1. L12 titanium trialuminide [#221], +0.5% uniaxial strain along [110]: vdW-DF3-opt1 volume 15.5 Å³/atom